Task: estimate the SevenNet-0 (machine-learned potential) result for tetragonal hafnium titanate (I-4m2, tetragonal) (at 20 gigapascals).
Answer: frequency of the lowest Γ-point optical mode (negative values denote imaginary frequencies) -27.57 cm^-1

Task: estimate the PET-OMAD-S (machine-learned potential) result for TiO2 (P3221) (+1.6% biaxial strain in the (0001) plane, other dimensions held).
Answer: frequency of the lowest Γ-point optical mode (negative values denote imaginary frequencies) 70.30 cm^-1

Task: estimate the DFT (PBEsol) result for trigonal ZnMgO2 (P3m1, trigonal) (under biaxial strain of -4.5% in the (0001) plane, other dimensions fixed).
Answer: frequency of the lowest Γ-point optical mode (negative values denote imaginary frequencies) 98.26 cm^-1 and average high-frequency dielectric constant 3.667

Q: What does SevenNet-0 (machine-learned potential) give for tetragonal Zn2FePd (P4/mmm, tetragonal) (remark: doubtful: it relaxed to a cell whose proportions differ from the given one's by over 8%)?
A: The frequency of the lowest Γ-point optical mode (negative values denote imaginary frequencies) is 78.90 cm^-1.

Task: estimate the MACE-MPA-0 (machine-learned potential) result for hexagonal hafnium diboride (P6/mmm, hexagonal) (at the lattice parameters of TaB2).
Answer: frequency of the lowest Γ-point optical mode (negative values denote imaginary frequencies) 442.4 cm^-1

Q: What does PET-OMat-S (machine-learned potential) give for cubic Cu2Au (Fd-3m, cubic) (at the lattice parameters of MgCu2)?
A: The frequency of the lowest Γ-point optical mode (negative values denote imaginary frequencies) is 31.14 cm^-1.

Task: estimate the SevenNet-0 (machine-learned potential) result for tetragonal Al2BiLaO6 (I-42m, tetragonal).
Answer: frequency of the lowest Γ-point optical mode (negative values denote imaginary frequencies) -138.1 cm^-1

Task: estimate the PBE+D3(BJ) result for CuSe (P4/nmm) (+1.6% biaxial strain in the (001) plane).
Answer: frequency of the lowest Γ-point optical mode (negative values denote imaginary frequencies) 102.8 cm^-1

Q: What does DFT (PBEsol) give for cubic Na4Br3Cl (Pm-3m, cubic) (at 2 gigapascals)?
A: The frequency of the lowest Γ-point optical mode (negative values denote imaginary frequencies) is 52.46 cm^-1, the average high-frequency dielectric constant is 2.924, the mean long-wavelength refractive index is 1.710 and the Δn (ne − no) is 0.000.

Q: What does PET-OMat-S (machine-learned potential) give for tetragonal Sb2S2Te (I4/mmm, tetragonal) (at 2 gigapascals)?
A: The frequency of the lowest Γ-point optical mode (negative values denote imaginary frequencies) is -64.22 cm^-1.

Q: What does DFT (PBE) give for hexagonal PtRu5 (P-6m2, hexagonal)?
A: The frequency of the lowest Γ-point optical mode (negative values denote imaginary frequencies) is 70.18 cm^-1.

Q: What does PET-OMAD-S (machine-learned potential) give for orthorhombic Al2InAs2Sb (Imm2, orthorhombic)?
A: The frequency of the lowest Γ-point optical mode (negative values denote imaginary frequencies) is 54.20 cm^-1.

Q: What does PET-OMAD-S (machine-learned potential) give for SnHgSeTe (P4/mmm)?
A: The frequency of the lowest Γ-point optical mode (negative values denote imaginary frequencies) is -29.76 cm^-1.

Task: estimate the PET-OMat-S (machine-learned potential) result for orthorhombic VTiNb2O8 (Cmm2, orthorhombic).
Answer: frequency of the lowest Γ-point optical mode (negative values denote imaginary frequencies) -35.93 cm^-1

Q: What does MACE-MPA-0 (machine-learned potential) give for WC-type tantalum nitride (under biaxial strain of -3% in the (0001) plane, other dimensions fixed)?
A: The frequency of the lowest Γ-point optical mode (negative values denote imaginary frequencies) is 479.5 cm^-1.

Task: estimate the DFT (PBEsol) result for trigonal Al3AsSb2 (P3m1, trigonal).
Answer: frequency of the lowest Γ-point optical mode (negative values denote imaginary frequencies) 44.52 cm^-1

Task: estimate the DFT (PBE) result for cubic VCo2Si (Fm-3m, cubic).
Answer: frequency of the lowest Γ-point optical mode (negative values denote imaginary frequencies) 230.8 cm^-1

Q: What does DFT (PBE) give for rhombohedral thallium bismuth sulfide (R-3m, rhombohedral) ((0001)-plane biaxial strain: +1.5%)?
A: The frequency of the lowest Γ-point optical mode (negative values denote imaginary frequencies) is 38.11 cm^-1.

Q: What does PET-OMat-S+D3(BJ) (machine-learned potential) give for alpha-silver gallium oxide?
A: The frequency of the lowest Γ-point optical mode (negative values denote imaginary frequencies) is 80.43 cm^-1.

Task: estimate the PET-OMat-S (machine-learned potential) result for tetragonal tungsten trioxide (P4/nmm, tetragonal) ((001)-plane biaxial strain: -1.5%).
Answer: frequency of the lowest Γ-point optical mode (negative values denote imaginary frequencies) -111.0 cm^-1

Task: estimate the PET-MAD-S 1.6 (machine-learned potential) result for orthorhombic SnGeSi4 (Imm2, orthorhombic).
Answer: frequency of the lowest Γ-point optical mode (negative values denote imaginary frequencies) 82.27 cm^-1

Q: What does MACE-MPA-0 (machine-learned potential) give for tetragonal barium aluminum niobate (P4/mmm, tetragonal)?
A: The frequency of the lowest Γ-point optical mode (negative values denote imaginary frequencies) is 61.00 cm^-1.

Q: What does DFT (PBEsol) give for trigonal Hg4S2SeTe (P3m1, trigonal)?
A: The frequency of the lowest Γ-point optical mode (negative values denote imaginary frequencies) is 12.83 cm^-1.

Task: estimate the DFT-LDA result for trigonal AlGaN2 (P3m1, trigonal).
Answer: frequency of the lowest Γ-point optical mode (negative values denote imaginary frequencies) 185.1 cm^-1